Q: What does r2SCAN+rVV10 give for bis(ethylcyclopentadienyl)ruthenium adsorbed on a full inhibitor layer of butylphosphonic acid (bound by BuPO3H2 + H* → PC4H10O3* + H2; 5.1 per nm²), less one molecule per cell, on Si(100)-2×1:H, with a single H on every dimer atom (1.18 nm² surface unit cell)?
A: The d_min(H_molecule–H_inhibitor) is 2.15 Å and the height of the precursor's Ru relative to the undisturbed layer's topmost non-H atom is 1.3 Å.

Task: estimate the transition-state theory on r2SCAN+rVV10 with PBEsol's prefactor result for a single aluminum adatom at an A-type step, with its square microfacet, on Ru(0001) (remark: this method missed its lab check on barriers; the slab's magnetism may be an artefact).
Answer: per-path rate constant for interlayer hopping down the step at 25 °C 3.6e+06 s⁻¹, per-path rate constant for interlayer hopping down the step at 100 °C 5.8e+07 s⁻¹, per-path rate constant for interlayer hopping down the step at 250 °C 1.4e+09 s⁻¹ and per-path rate constant for interlayer hopping down the step at 400 °C 8.1e+09 s⁻¹

Q: What does r2SCAN+rVV10 give for isolated Ru atom on defective free-standing ML 1T-TiS2 (one V_S, upper S sublayer) (in its most strongly bound position) (remark: a lower state that displaces an atom of the sheet isn't counted)?
A: The vertical displacement from the sheet midplane, upward positive is 0.98 Å, the q_Bader(Ru) is 0.23 e, the local magnetic moment on the Ru atom from Hirshfeld partitioning is 0.02 μ_B, the spin moment of the whole cell (N↑ − N↓) is 2 μ_B, the shortest Ru-S distance is 2.26 Å and the shortest Ru-Ti distance is 2.31 Å.

Task: estimate the transition-state theory on optB88-vdW//r2SCAN+rVV10 result for the reaction C4H12NOSi* + H* → C4H13NOSi at a full inhibitor layer of bis(dimethylamino)dimethylsilane (bound by SiMe2(NMe2)2 + H* → SiC4H12N* + C2H7N; 2.0 per nm²) on amorphous TiO2 film surface with an areal OH density of 4.1/nm² (1.46 nm² surface unit cell) (remark: r2SCAN+rVV10 missed its lab check on layers' densities and losses; a higher saddle may lie on the way; one patch of a glass that a learned potential made; the loss may only thin the layer).
Answer: log10 of the net rate per site in s⁻¹ at 150 °C, ignoring competing reactions 1.8, log10 of the net rate per site in s⁻¹ at 250 °C, ignoring competing reactions 4.5, log10 of the net rate per site in s⁻¹ at 350 °C, ignoring competing reactions 5.7 and log10 of the net rate per site in s⁻¹ at 450 °C, ignoring competing reactions 6.6

Q: What does HSE06 hybrid DFT give for an oxygen interstitial defect (O_i) in rutile MgF2 in No. 136 (remark: a lower state may be missing; the guest may have taken a host atom's site; the host's gap may be too narrow; this method missed its lab check)?
A: The (−/2−) charge transition level above the VBM is 5.78 eV and the (−/2−) charge transition level below the CBM is 3.68 eV.

Q: What does ωB97M-V/C-PCM//B3LYP-D4 give for the aqueous cleavage of the Si-C bond of Si(OH)3-C≡CH (a cluster model of a low-k film, as made or after a plasma) by OH⁻ (3 additional explicit H₂O, etchant at 1 mol L⁻¹, associative reaction path) (remark: this method missed its lab check)?
A: The overall free-energy barrier ΔG‡ (25 °C, largest climb from the reactants or any earlier minimum) is 54.8 kJ/mol and the log10 of the reaction rate per bond in 1/s from the Eyring equation at 25 °C with 1 M etchant is 3.2.

Q: What does HSE06 on r2SCAN geometries give for an In atom (neighbours O at 2.13, 2.16, 2.24, 2.26 and 2.28 Å; H at 1.84 Å; nearest metal Ga at 3.01 Å; 1.84 Å from the defect) at an O vacancy holding one H (charge 0; as H on metal; the missing O was bonded to 3 In; nearest metals In at 2.0 Å, In at 2.1 Å, In at 2.1 Å, Ga at 3.5 Å and In at 3.8 Å) in amorphous In-Ga-Zn-O (In:Ga:Zn = 3:1:1) (remark: a learned potential made the glass; it may ionize in a larger cell; this form is never the stable one in HSE06)?
A: The site-projected s spin magnetisation (PAW sphere) is 0.005 electrons, the p-electron spin moment of the atom within its PAW sphere is 0.007 electrons and the d contribution to the atomic spin moment inside the PAW sphere is 0.004 electrons.

Q: What does RPBE on rescaled r2SCAN geometries give for the Ru–Ru solute pair (both atoms on Cu lattice sites) in Cu in No. 225 (4.39 Å pair in a 108-site cell, parent sites 4.37 Å apart, 2 host atoms common to both first shells) (remark: the same calculation in r2SCAN missed its lab check on indium's pairs in Cu and Ag; the interaction reaches far, so further shells and periodic images may matter)?
A: The E_b (positive if bound) is -0.074 eV.

Task: estimate the HISS result for interstitial H near the interface of Si0.5Ge0.5 on Si(001) with the Si0.5Ge0.5 coherently strained (0.0 Å into the Si from interface 1, bonded to 1 Ge + 1 Si at charge +1, bonded to 1 Si at charge -1) (remark: one site in one model; the same calculation in HSE06 missed its lab check).
Answer: effective correlation energy U_eff at charge state 0 -0.45 eV

Q: What does HSE06 on r2SCAN geometries give for a Ga atom (neighbours O at 1.85, 1.85 and 1.89 Å; nearest metal Ga at 2.96 Å; 1.71 Å from the defect) with the most spin in its sphere at an O vacancy (charge +1; the missing O was bonded to 1 In and 2 Ga; nearest metals Ga at 1.7 Å, Ga at 2.2 Å, In at 2.5 Å, Ga at 3.1 Å and Ga at 3.4 Å) in amorphous In-Ga-Zn-O (In:Ga:Zn = 1:4:1) (remark: a learned potential made the glass; this form is never the stable one in HSE06)?
A: The site-projected s spin magnetisation (PAW sphere) is 0.134 electrons, the p-electron spin moment of the atom within its PAW sphere is 0.119 electrons and the d contribution to the atomic spin moment inside the PAW sphere is 0.011 electrons.

Q: What does ωB97M-V//ωB97X-D3(BJ) give for fragmentation of a free CaCl molecule into atomic calcium and the Cl⁻ anion upon electron capture (remark: not checked against measurements)?
A: The reaction threshold energy from thermochemistry at 0 K is 0.48 eV.

Task: estimate the r2SCAN meta-GGA result for La,Ge-codoped polar orthorhombic (Pca2_1) Hf0.5Zr0.5O2 with La on 6.25% and Ge on 3.12% of the cation sites and compensating vacancies on 1.56% of the O sites (fully relaxed, one Zr15Hf14La2GeO63 special quasirandom structure (SQS), single-domain, x_1 along the long axis and x_3 along P, with P referenced to fluorite) (remark: not checked against measurements).
Answer: C44 78 GPa, C55 66 GPa and C66 102 GPa

Task: estimate the PBEsol + Boltzmann transport with a constant mean free path result for Lu7Te in No. 63 (r2SCAN-relaxed structure, a < b < c) (remark: the same calculation in r2SCAN missed its lab check; a lower, magnetic state may exist; so anisotropic that a polycrystal's value can lie far from the mean).
Answer: apparent carrier concentration from the magnitude of the mean Hall coefficient at 295 K 0.623 ×10²² cm⁻³ and μ_H/λ at 295 K (mean free path λ in nm) 3.63 cm²/Vs

Q: What does r2SCAN-D4/SMD//B3LYP-D4 give for the splitting of SiF3-OSi(OH)3 (model cluster for SiO2) at its Si–O bond by the OH⁻ anion together with the N(CH3)4⁺ cation in aqueous medium (extra explicit H2O: 3, etchant: 1 mol/L, preassociated, mechanism: associative, path: alternative to lowest found) (remark: this method missed its lab check)?
A: The overall free-energy barrier ΔG‡ (25 °C, largest climb from the reactants or any earlier minimum) is 59.3 kJ/mol.

Q: What does HSE06 ΔSCF on r2SCAN geometries give for the nearest metal to an H on metal at an O vacancy holding two H (charge +2) in InGaZnO4 (amorphous, quench rate = 3 K/ps) (remark: not checked against measurements; a learned potential made the glass; some sites include a lasting rearrangement of the glass)?
A: The Ga 2p binding energy shift scatter (1σ, 5 sites where the selected atom is Ga) is 0.22 eV.

Q: What does HSE06 hybrid DFT give for chlorine at the oxygen position (ClO) in monoclinic ZrO2 (charge +2, spin 1/2, on the O site with 3 Zr at a mean 2.09 Å, about C1 symmetry, nucleus: Zr with 6 O at 2.03 to 2.20 Å and 1 Cl at 2.48 Å, 4.2 Å from the atom with the most spin) (remark: this charge is never the stable one; the isotropic part lacks core polarization)?
A: The anisotropic component (A∥ − A_iso)/2 of the ⁹¹Zr hyperfine tensor is -0.13 MHz.

Task: estimate the r2SCAN+rVV10 result for wurtzite GaN doped with 16.7% B on the cation sites ((0001) layer biaxially strained by 0%, one quasi-random Ga40B8N48 structure, one polar domain) (remark: functionals disagree widely).
Answer: clamped-ion piezoelectric stress constant e33 -0.90 C/m2 and internal-strain term of e33 0.87 C/m2

Task: estimate the DFT-LDA result for wurtzite GaN doped with 8.33% Gd on the cation sites ((0001) film, ε_xx = ε_yy = +1%, single SQS cell (Ga44Gd4N48)) (remark: not checked against measurements).
Answer: k_t² 4.4 %

Task: estimate the ωB97M-V//r2SCAN+rVV10 result for the reaction O-H* + HfCpCl3 → O-HfCl3* + CpH (HfCpCl3 = trichloro(cyclopentadienyl)hafnium) at a full inhibitor layer of bis(dimethylamino)dimethylsilane (bound by SiMe2(NMe2)2 + H* → SiC4H12N* + C2H7N; 2.1 per nm²), less one molecule per cell, on amorphous SiO2 film surface with an areal OH density of 4.1/nm² (1.45 nm² surface unit cell) (remark: not checked against measurements; one patch of a glass that a learned potential made; the reference layer relaxed to a lower form; the slab has a lower form).
Answer: E_TS − E(separated reactants) 0.86 eV, reaction barrier from the adsorbed state 1.67 eV, transition-state destabilization by the inhibitor (positive if raised), inhibited minus uninhibited surface at their respective best sites 0.74 eV, reaction energy before product desorption, relative to the separated reactants -0.05 eV and ΔE_rxn (separated reactants → separated products) 0.01 eV

Task: estimate the HSE06 on r2SCAN geometries result for an In atom (bonded to 5 O; 3.96 Å from the defect) at an O vacancy holding one H (charge +1; as H on metal; the missing O was bonded to 3 In and 1 Zn; nearest metals In at 1.9 Å, In at 2.5 Å, Zn at 2.6 Å, In at 2.7 Å and In at 3.3 Å) in amorphous In-Ga-Zn-O (In:Ga:Zn = 2:1:1) (remark: such values missed their lab check, which had only other elements; a learned potential made the glass; includes a lasting rearrangement of the glass).
Answer: ¹¹⁵In quadrupole coupling C_Q (eQV_zz/h) -185 MHz

Q: What does r2SCAN-D4//ωB97X-D3(BJ) give for the gas-phase dissociative electron attachment e⁻ + GaMe(NH2) → Ga(NH2) + CH3⁻ (remark: not checked against measurements)?
A: The reaction threshold energy from thermochemistry at 0 K is 1.24 eV.

Task: estimate the r2SCAN meta-GGA result for a Zn atom (neighbours O at 2.08, 2.09, 2.12, 2.12 and 2.18 Å; H at 1.89 Å; nearest metal Zn at 2.82 Å; 1.89 Å from the defect) at interstitial H (charge 0; as H on metal; nearest metals Zn at 1.9 Å, Zn at 2.2 Å, Zn at 2.7 Å, Zn at 2.7 Å and Zn at 2.9 Å) in amorphous In-Zn oxide (In:Zn = 1:3) (remark: a learned potential made the glass; the isotropic part lacks core polarization; this form is never the stable one in HSE06).
Answer: ⁶⁷Zn Fermi contact coupling constant -26.9 MHz, ⁶⁷Zn hyperfine principal value (smallest in magnitude) -16.1 MHz, ⁶⁷Zn hyperfine principal value (intermediate in magnitude) -31.3 MHz and zinc-67 principal hyperfine parameter A of largest magnitude -33.2 MHz

Q: What does r2SCAN+rVV10 give for the reaction Ti-O + H2O → Ti-OH + H-O of one molecule with one Ti-O bond in SrTiO3 with an amorphous structure (at one 1.76 Å bond picked for a low transition state, with the attacked Ti bonded to 5 O, and the leaving O to 1 Ti and 2 Sr at angles of 96° and 141° to the bond, in the product) (remark: a learned potential made the glass; other bonds change too; the attacked bond doesn't fully break)?
A: The separation between the Ti under attack and the departing O is 2.09 Å, the distance from the molecule-derived O to the attacked Ti site is 2.11 Å, the O(molecule)–H(transferred) distance is 2.53 Å and the distance between the leaving O and the transferred H is 0.98 Å.

Q: What does transition-state theory on PBEsol give for a single Ti adatom on Ti(0001) under 1.5% biaxial compressive strain (remark: not checked against measurements)?
A: The hopping rate per path in the easiest direction at 25 °C is 1.8e+10 s⁻¹.